When an O atom (of a hydroxyl; neighbours In at 2.13 Å (which has 5 O), In at 2.19 Å (6 O); H at 0.987 Å; 0.99 Å from the defect) at interstitial H (charge +1; as a hydroxyl; nearest metals In at 2.6 Å, In at 2.6 Å, In at 2.9 Å, Ga at 3.1 Å and In at 3.1 Å) in amorphous InGaZnO4 of low density (5.24 g/cm³) is calculated with HSE06 on r2SCAN geometries (remark: such values missed their lab check; a learned potential made the glass), the C_Q(¹⁷O) is 6.84 MHz and the electric-field-gradient (EFG) asymmetry η is 0.53.